First-principles data

HSE06 ΔSCF on r2SCAN+rVV10 geometries predicts that an F atom (bonded to Ti) of intact adsorbed TiF4 on pristine α-Al₂O₃(0001) (θ = 0.73 nm⁻²) (remark: not checked against measurements; partly dissociated, with a bond stretched by over 18%; less sure, as electrons probably drifted into a level that the hole pulls down) has a F 1s core-level shift (CLS) from the line of F bound to Ti in gas-phase TiF₄ of -3.35 eV. r2SCAN ΔSCF on r2SCAN+rVV10 geometries gives an F atom (bonded to Ta, and to Hf of the surface; F-Ta 2.11 Å, F-surface Hf 2.18 Å) of intact adsorbed TaF5 on amorphous HfO2 with 6.7 OH per nm² (coverage 0.84 per nm²) (remark: not checked against measurements; one small patch, and a learned potential made the glass) a F 1s CLS relative to gas-phase TaF₅ (F bonded to Ta, averaged over 5 atoms) of -3.33 eV, an initial-state F 1s core-level shift vs. F bonded to Ta in gas-phase TaF₅, averaged over 5 such atoms of -1.99 eV and a final-state (screening) contribution to the F 1s binding-energy shift relative to F bonded to Ta in gaseous TaF₅, averaged over 5 such atoms of -1.34 eV.